Simulation summary

| compound | symmetry | case | functional | remark | electron affinity [eV] |
|---|---|---|---|---|---|
| ZnGaBi | F-43m | (110) surface, 9.3 Å film | rev-vdW-DF2 | - | 3.94 |
| NaICl2 | P63/mmc, No. 194 | (10-10) surface plane, 3.8 Å thick | DFT-LDA | - | 4.13 |
| SrGaAlSe4 | P4/nbm, No. 125 | (101) surface plane, 7.2 Å thick | BEEF-vdW | - | 3.95 |
| InGa2AlSe6 | C2/c, No. 15 | (001) surface plane, 9.8 Å thick | DFT-LDA | - | 4.91 |
| At | Cmce | sheet, 3 layers | HSE12s | - | 4.81 |
| CdHg2S3 | Cc, No. 9 | (010) surface plane, 18.6 Å thick | HSE06 hybrid DFT | - | 4.83 |
| germanium(IV) oxide | Pna21, No. 33 | (010) surface plane, 14.3 Å thick | HSEsol | - | 5.19 |
| Pt2S3Se | - | neutral S-on-Se antisite in a sheet, 36-atom cell | HSEsol | doubtful | 4.30 |
| SrUO4 | R-3m | (11-20) surface, 7.8 Å film | HSE06 hybrid DFT | - | 1.98 |
| scandium orthovanadate | P2/c, No. 13 | (010) surface plane, 15.6 Å thick | r2SCAN+rVV10 | - | 5.58 |
| K2Pd3Te4 | Fmmm, No. 69 | (001) surface plane, 20.2 Å thick | optB88-vdW | - | 3.47 |
| AgAlTe2 | Pmn21 | (010) surface, 8.8 Å film | r2SCAN meta-GGA | - | 4.03 |